monoclinic Ca₄AsNbS₈ (#12), fixed Ca₄SbNbS₈ cell by DFT-HSE06 -> computed E_gap 0.62 eV
rhombohedral AgCu₂Al₂ (#160) by WC -> computed E_gap 0.00 eV